Calculations on the reaction P-O + HBr → P-Br + H-O of one molecule with one P-O bond in borophosphosilicate glass (Si₂₈B₆P₄O₇₅, B:P:Si = 3:2:14) (attack at P with 4 O nearest neighbors, breaking a typical 1.58 Å bond to O, which has 1 B and 1 P as neighbors and a bond angle of 140°) with rev-vdW-DF2 on r2SCAN+rVV10 geometries (remark: not checked against measurements; the glass is a bond-switching model) yield a ΔE(free molecule + empty glass → pre-reaction complex) of -0.30 eV.
With r2SCAN+rVV10, we obtain for the reaction Ca-O + H2 → Ca-H + H-O of one molecule with one Ca-O bond in non-crystalline CaMgSi₂O₆ (at one 2.24 Å bond picked for a low transition state, with the attacked Ca bonded to 5 O, and the leaving O to 1 Si, 1 Mg and 1 Ca at angles of 99° and 107° to the bond) (remark: not checked against measurements; a learned potential made the glass; other bonds change too; the search is unsure in glasses with a metal) a ΔE(free molecule + empty glass → pre-reaction complex) of 0.00 eV.